First-principles data

r2SCAN meta-GGA predicts that vanadium metal(111) (Im3̄m) (12.0 Å film) has a work function of 3.84 eV. In the lab, V (bcc, Im-3m) shows a work function of 4.11 eV (photoelectric).